one Mn atom on a suspended graphene membrane with a four-atom pore made by removing one C and the three atoms bonded to it | HSE06+rVV10 on r2SCAN+rVV10 geometries (remark: the same calculation in r2SCAN+rVV10 missed its lab check) | binding energy at the most stable site, relative to the free atom (positive = bound) 3.04 eV | energy at the global minimum site vs. adatom on the pristine sheet -3.00 eV